[SevenNet-l3i5 (machine-learned potential)] tetragonal ThMn2Ge2 [I4/mmm, tetragonal], (100) slab, film 6.0 angstroms in thickness: surface energy = 1.5 J/m2
[DFT-LDA] ferroelectric lithium tantalate [R3c, rhombohedral], (11-20) slab, film 5.2 angstroms in thickness (remark: doubtful: it includes the strain energy of another functional's geometry): surface energy = 1.5 J/m2
[MS2] tetragonal KLiZnS2 [I-4m2, tetragonal], (100) slab, film 7.8 angstroms in thickness (remark: doubtful: it includes the strain energy of another functional's geometry): surface energy = 0.5 J/m2
[GGA-PBEsol] beta-tin [I41/amd, tetragonal], (110) slab, film 4.2 angstroms in thickness (remark: doubtful: it includes the strain energy of another functional's geometry): surface energy = 0.5 J/m2 [measured: Sn (I41/amd): mean surface energy 0.68 J/m² (at the melting point)]
[r2SCAN meta-GGA] MgSc2GeO6 [P21/c], (010) surface, 5.3 Å film: surface energy = 1.5 J/m2
[GGA-PBEsol] monoclinic Pt4InSb [C2/m, monoclinic], (010) slab, film 4.0 angstroms in thickness: surface energy = 1.6 J/m2
[DFT-LDA] orthorhombic CuIn4 [Ccce, orthorhombic], (110) slab, film 8.2 angstroms in thickness (remark: doubtful: it includes the strain energy of another functional's geometry): surface energy = 0.7 J/m2
[PET-OMat-S+D3(BJ) (machine-learned potential)] trigonal InGaSb2 [P3m1, trigonal], (11-20) slab, film 4.5 angstroms in thickness: surface energy = 0.5 J/m2